DFT results

hybrid DFT (HSE06) run on zinc-blende SiGe (space group F-43m), vacancy of Si, an ordered alloy, charge -2, spin 1, about C3v symmetry (remark: the ground state is unsure) finished: summed spin population Σρ(Ge) = 1.30 electrons, summed spin population Σρ(Si) = 0.70 electrons